formula; symmetry; theory; theoretical band gap [eV]
cubic ordered Mn3Al0.5Ga0.5C; Fm-3m; GGA-PBE; 0.00